Calculated properties

Calculations on Si<sub>3</sub>Ge (P-4m2) with a substitutional B concentration of 3.8×10²⁰/cm³ (1.04% of Si lattice sites) (ordered alloy, periodic neutral dopants, site beside 4 Si, r2SCAN lattice of the undoped material, site symmetry -42m, SOC not included) with DFT (r2SCAN) (remark: the same calculation in HSE06 missed its lab check; another form is close in energy, and other methods may prefer it) yield a calculated doping-induced band gap change between the host-like band edges of -0.028 eV. With hybrid DFT (HSE06), we obtain for a cerium-for-aluminum substitution in Al<sub>3</sub>N<sub>4</sub>Y in Cm, No. 8 (alloy with ordered site occupancy, 2a crystallographic site with 4 adjacent nitrogen atoms, 1.96 Å away on average) (remark: not checked against measurements) a maximum stable charge state, q<sub>max</sub> of 1 e.